crystal, space group, functional, remark, average volume per atom [Å^3/atom]
V3CuO8, "C2/m, No. 12", DFT (r2SCAN), doubtful, 12.1
Al12PtNi, "P-1, No. 2", hybrid DFT (HSE06), -, 15.3